| Compound | Symmetry | Theory | Result | measured |
|---|---|---|---|---|
| La$_2$BiO$_2$ | I4/mmm | DFT-r2SCAN | density ρ 7.27 g cm⁻³; energy relative to competing phases -101 meV atom⁻¹; E$_{coh}$ per atom 6.09 eV/atom; DOS at E$_F$ 0.15 per eV per atom | - |
| Ru$_3$P$_2$ | P$\bar{3}$m1 | DFT-r2SCAN | density ρ 8.81 g cm⁻³; energy relative to competing phases -38 meV atom⁻¹; E$_{coh}$ per atom 5.69 eV/atom; DOS at E$_F$ 0.44 per eV per atom | - |
| Ba2Si | Pnma | r²SCAN+rVV10 | density ρ 4.44 g cm⁻³; energy relative to competing phases -40 meV atom⁻¹; E$_{coh}$ per atom 3.56 eV/atom | - |
| LiRh | P-6m2 | DFT-PBE | density ρ 6.81 g cm⁻³; energy relative to competing phases -92 meV atom⁻¹; E$_{coh}$ per atom 3.85 eV/atom; DOS at E$_F$ 0.82 per eV per atom | - |
| Zn$_3$AsI$_3$ | Amm2 | DFT-r2SCAN | density ρ 4.99 g cm⁻³; energy relative to competing phases 6 meV atom⁻¹; E$_{coh}$ per atom 2.12 eV/atom | - |
| NaBa$_2$VO$_5$ | Pnma | DFT-r2SCAN | density ρ 4.83 g cm⁻³; energy relative to competing phases 16 meV atom⁻¹; E$_{coh}$ per atom 5.48 eV/atom | - |
| VS (vanadium monosulfide) | Pmmn | r²SCAN+rVV10 | density ρ 4.39 g cm⁻³; energy relative to competing phases 112 meV atom⁻¹; E$_{coh}$ per atom 5.23 eV/atom | VS (hexagonal, P63/mmc): density = 4.89 g/cm³ (theoretical density) |
| Sr$_2$Ti$_2$As$_2$H$_3$ | I4/mmm | r²SCAN+rVV10 | density ρ 4.62 g cm⁻³; E$_{coh}$ per atom 3.96 eV/atom; DOS at E$_F$ 0.233 per eV per atom | - |
| Sc3Si2 | P4/mbm | DFT-PBE | density ρ 3.28 g cm⁻³; energy relative to competing phases 49 meV atom⁻¹; E$_{coh}$ per atom 5.03 eV/atom; DOS at E$_F$ 1.07 per eV per atom | - |
| CeLu$_3$N$_4$ | Pm$\bar{3}$m | DFT-PBE | density ρ 10.57 g cm⁻³; energy relative to competing phases 47 meV atom⁻¹; E$_{coh}$ per atom 6.39 eV/atom; DOS at E$_F$ 0.37 per eV per atom | - |
| LiMgN (lithium magnesium nitride) | Fddd | r²SCAN+rVV10 | density ρ 2.39 g cm⁻³; energy relative to competing phases 60 meV atom⁻¹; E$_{coh}$ per atom 3.50 eV/atom | LiMgN (antifluorite type): density = 2.41 g/cm³ |
| HfSiSe (hafnium silicon selenide) | P4/nmm | DFT-PBE | density ρ 8.55 g cm⁻³; energy relative to competing phases -38 meV atom⁻¹; E$_{coh}$ per atom 5.52 eV/atom; DOS at E$_F$ 0.09 per eV per atom | density = 8.65 g/cm³ (tetragonal, X-ray density) |
| zinc-blende gallium phosphide | - | r²SCAN+rVV10 | density ρ 4.16 g cm⁻³; energy relative to competing phases -438 meV atom⁻¹; E$_{coh}$ per atom 3.80 eV/atom | density = 4.13 g/cm³ (theoretical density), cohesive energy = 168.8 kcal/mol (sphalerite, heat of atomization from formation and evaporation heats) |
| ThCuAsO | P4/nmm | DFT-r2SCAN | density ρ 9.66 g cm⁻³; energy relative to competing phases -61 meV atom⁻¹; E$_{coh}$ per atom 6.00 eV/atom; DOS at E$_F$ 0.03 per eV per atom | - |
| ZrTiTe6 | Pm | r²SCAN+rVV10 | density ρ 6.61 g cm⁻³; energy relative to competing phases 34 meV atom⁻¹; E$_{coh}$ per atom 3.94 eV/atom; DOS at E$_F$ 0.26 per eV per atom | - |
| Bi$_5$SbO$_8$(PO$_4$)$_2$ | P2 | r²SCAN+rVV10 | density ρ 7.93 g cm⁻³; energy relative to competing phases 91 meV atom⁻¹; E$_{coh}$ per atom 4.52 eV/atom | - |
| Tl$_2$Cu$_{11}$Se$_7$ | I4/mmm | DFT-r2SCAN | density ρ 7.51 g cm⁻³; energy relative to competing phases 84 meV atom⁻¹; E$_{coh}$ per atom 3.38 eV/atom; DOS at E$_F$ 0.31 per eV per atom | - |
| Ba$_2$PdAu | Pmn2$_1$ | DFT-r2SCAN | density ρ 7.45 g cm⁻³; energy relative to competing phases 12 meV atom⁻¹; E$_{coh}$ per atom 3.58 eV/atom; DOS at E$_F$ 0.62 per eV per atom | - |
| okayamalite (Ca$_2$SiB$_2$O$_7$) | - | r²SCAN+rVV10 | density ρ 3.34 g cm⁻³; energy relative to competing phases -15 meV atom⁻¹; E$_{coh}$ per atom 6.62 eV/atom | - |
| ordered GaAlSe$_{0.5}$S$_{2.5}$ | P2/m | optB86b-vdW | density ρ 3.48 g cm⁻³; energy relative to competing phases 30 meV atom⁻¹ | - |
| SrYO$_2$Cl | Cmcm | r²SCAN+rVV10 | density ρ 4.04 g cm⁻³; E$_{coh}$ per atom 5.91 eV/atom | - |
| AgNbS$_2$ | P6$_3$/mmc | r²SCAN+rVV10 | density ρ 6.34 g cm⁻³; E$_{coh}$ per atom 4.90 eV/atom; DOS at E$_F$ 0.036 per eV per atom | - |
| Cs$_2$HfF$_6$ (cesium hexafluorohafnate) | P$\bar{3}$m1 | r²SCAN+rVV10 | density ρ 5.48 g cm⁻³; energy relative to competing phases -40 meV atom⁻¹; E$_{coh}$ per atom 5.27 eV/atom | - |
| YZrSi$_2$ | P2$_1$/m | DFT-r2SCAN | density ρ 5.01 g cm⁻³; energy relative to competing phases 33 meV atom⁻¹; E$_{coh}$ per atom 5.69 eV/atom; DOS at E$_F$ 0.38 per eV per atom | - |
| SmNi4Sn | No. 65 | DFT-r2SCAN | density ρ 9.13 g cm⁻³; energy relative to competing phases 13 meV atom⁻¹; DOS at E$_F$ 0.81 per eV per atom | - |
| Ru$_2$GaGe | P2$_1$ | DFT-r2SCAN | density ρ 10.15 g cm⁻³; energy relative to competing phases 23 meV atom⁻¹; E$_{coh}$ per atom 5.10 eV/atom; DOS at E$_F$ 0.67 per eV per atom | - |
| BaTh2Si6 | No. 191 | DFT-r2SCAN | density ρ 6.47 g cm⁻³; energy relative to competing phases 45 meV atom⁻¹; E$_{coh}$ per atom 5.18 eV/atom; DOS at E$_F$ 0.59 per eV per atom | - |
| Er$_2$TeS$_2$ | Immm | r²SCAN+rVV10 | density ρ 6.07 g cm⁻³; energy relative to competing phases 6 meV atom⁻¹ | - |
| CsInZr$_2$O$_6$ | Immm | r²SCAN+rVV10 | density ρ 5.04 g cm⁻³; energy relative to competing phases 56 meV atom⁻¹; E$_{coh}$ per atom 6.20 eV/atom | - |
| SrPtSb-type BaPtAs | - | DFT-r2SCAN | density ρ 8.65 g cm⁻³; energy relative to competing phases 21 meV atom⁻¹; E$_{coh}$ per atom 4.66 eV/atom; DOS at E$_F$ 0.55 per eV per atom | - |
| Mg2Rh3Ge | P-3m1 | DFT-PBEsol | density ρ 8.54 g cm⁻³; DOS at E$_F$ 0.23 per eV per atom | - |
| Li2O | Fm-3m | DFT-r2SCAN | density ρ 2.08 g cm⁻³; energy relative to competing phases -734 meV atom⁻¹; E$_{coh}$ per atom 3.98 eV/atom | density = 2.02 g/cm³, cohesive energy = 278.83 kcal/mol, or 4.0304 eV per atom (single crystal, atomization enthalpy at 298.15 K) |